First-principles data

| Crystal | Case | Method | Remark | Result |
|---|---|---|---|---|
| hydroxylated monoclinic HfO2(-111), with 2.3 terminal OH and 2.3 bridging OH per nm² | reaction O-H* + Ti(OiPr)4 → O-Ti(OiPr)3* + iPrOH (first ligand exchange), 1.31 nm² cell | r2SCAN+rVV10 | this method missed its lab check on barriers | activation energy from the adsorbed state 0.73 eV; energy of the transition state above the separated reactants -2.67 eV; energy barrier of the reverse surface reaction, from adsorbed products 0.12 eV |
| polar Pca2₁ ZrO2 with cation-site fractions of 3.12% In and 3.12% Ta | stress-free, one quasi-random Zr30InTaO64 cell, single domain, axis 1 the long one and 3 along the polarization as counted from fluorite | r2SCAN+rVV10 | not checked against measurements | piezoelectric coefficient e33 -1.67 C/m²; piezoelectric coefficient e31 -1.84 C/m²; piezoelectric coefficient e32 -1.90 C/m²; piezoelectric coefficient e15 -0.27 C/m²; piezoelectric coefficient e24 0.72 C/m² |
| amorphous Si3N4 with 4.3 NH2 and 4.3 NH per nm² | reaction AlH3(NMe3) → AlH3* + NMe3 (AlH3(NMe3) = trihydrido(trimethylamine)aluminium), 1.16 nm² cell | HSE06-D3(BJ)//r2SCAN+rVV10 | not checked against measurements; its edge-sharing tetrahedra may be unusually reactive; one patch of a glass that a learned potential made; the slab has a lower form | energy change of reaction from isolated reactants to adsorbed products -1.04 eV; reaction energy between isolated reactants and isolated products -0.47 eV; desorption energy of the gaseous by-product 0.58 eV |
| undercoordinated Si atom with three O neighbours near the interface in model 3 of SiO2 on Si(001) | 3.6 Å into the amorphous SiO2 from interface 2 | DFT-HSE06 | one site in one model; this method missed its lab check | thermodynamic charge-state transition energy (+1/0) from the top of the silicon valence band 0.08 eV; trap level depth Ec − Et for the +1/0 transition, relative to Ec of silicon 1.05 eV; (+1/0) charge transition level above the a-SiO2 VBM 4.00 eV; EC − Et (+1/0, a-SiO2) 3.47 eV |